DFT results

According to r2SCAN meta-GGA, recoil-free γ-ray resonance absorption by osmium-189 in lithium rhodium osmium oxide (Li4RhOsO6) (C2) has an electric quadrupole interaction parameter eQV_zz for osmium of -1.81 mm/s, an osmium electric field gradient (Vzz) of -2.54 ×10²¹ V/m² and an electric field gradient asymmetry η at the osmium nucleus of 0.14.
At the r2SCAN+SOC level, strontium manganese chromium fluoride (SrMn2CrF8) (Cmmm) shows a m_orb(Mn) for M ∥ b of 0.002 μB, an orbital moment of Mn for c-axis magnetisation of 0.002 μB and an orbital moment of Cr for c-axis magnetisation of -0.011 μB.
According to r2SCAN+rVV10, Cu3TaSe4 (110) on top of LaGaO3 (100) has a work per unit area to separate the interface into two free surfaces of 0.77 J m-2 and an interface dipole potential step ΔV of 1.60 eV.
At the r2SCAN+SOC level, bismuth indium oxide (Bi3InO7) (C2221) (remark: The undoped crystal's own electrons and holes change the coefficient by 10 μV/K or more up to 10¹⁹ per cm³ at 300 K, up to 10²⁰ at 600 K and up to 10²¹ at 900 K, and the second set's often at heavier doping and lower temperature too. Those values hang on the gap, and on giving electrons and holes the same relaxation time. r2SCAN usually makes a gap too narrow. HSE06 gives these bands a gap of 0.39 eV) shows an intrinsic σ/τ along c at 300 K of 0.087 ×10¹⁸ per Ω m s.
According to r2SCAN+SOC, intermetallic V2CrCo (P4/mmm) has an orbital moment of Cr for c-axis magnetisation of -0.004 μB.
At the r2SCAN meta-GGA level, intermetallic Ca4AgZn (P4/mmm) shows a density of states at the Fermi level of 0.58 per eV per atom.
According to r2SCAN+SOC, calcium manganese selenide (CaMnSe2) (R-3m) has a MAE density of 0.014 MJ/m³ and a magnetocrystalline anisotropy (MCA) of 0.0079 meV per magnetic atom.
According to r2SCAN meta-GGA, intermetallic Ti4Mn3Ga (P4/mmm) has a second-order elastic constant C44 of 71.8 GPa.